With BEEF-vdW on rescaled rev-vdW-DF2 geometries, we obtain for Pt in place of one Ta atom 4.2 Å below the Si-terminated TaSi2(10-12) surface (remark: the same calculation in rev-vdW-DF2 missed its lab check on pure metals) a formation energy of substitutional Pt on the Ta site (referenced to the elemental solids) of 1.73 eV.